First-principles data

## WSe<sub>2</sub>, two-dimensional structure, isotropic in-plane strain of +1%
Stillinger-Weber (force field) results
energy relative to the unstrained cell: 2.965 meV/atom
mean in-plane stress, positive in tension: 1.493 N/m

## SnZnSSe, two-dimensional structure, uniaxially strained in-plane by +2%, normal to a shortest lattice vector
GGA-PBEsol results
energy relative to the unstrained cell: 0.228 meV/atom
uniaxial stress, positive in tension: 0.117 N/m

## HfTi6N7 (I4/mmm), +2% biaxial strain in the (001) plane, other dimensions held
PET-OMat-S (machine-learned potential) results
energy relative to the unstrained cell: 15.53 meV/atom
mean in-plane stress, positive in tension: 11.73 GPa

## In<sub>3</sub>Ga<sub>3</sub>PAs<sub>5</sub> (Pmm2), uniaxially strained by +1.5% along [001]
GGA-PBEsol results
energy relative to the unstrained cell: 1.087 meV/atom
uniaxial stress, positive in tension: 0.969 GPa

## ordered Sb<sub>2</sub>Te<sub>0.75</sub>Se<sub>2.25</sub> (Pm), uniaxially strained by +0.5% along [010]
PET-OMat-S+D3(BJ) (machine-learned potential) results
energy relative to the unstrained cell: 0.111 meV/atom
uniaxial stress, positive in tension: 0.242 GPa

## Al1 Ga2 In1 O6 (P-3m1, no. 164), +0.75% biaxial strain in the (10-10) plane
MACE-MPA-0 (machine-learned potential) results
energy relative to the unstrained cell: 0.870 meV/atom
mean in-plane stress, positive in tension: 1.669 GPa

## Ba<sub>2</sub>Mn<sub>2</sub>Sb<sub>2</sub>O (P6<sub>3</sub>/mmc), under biaxial strain of -1% in the (0001) plane
MACE-MPA-0 (machine-learned potential) results
energy relative to the unstrained cell: 1.422 meV/atom
mean in-plane stress, positive in tension: -0.794 GPa

## α-LiAlO<sub>2</sub>, uniaxially strained by -0.5% along [0001]
rigid-ion Morse (force field) results
energy relative to the unstrained cell: 0.157 meV/atom
uniaxial stress, positive in tension: -1.270 GPa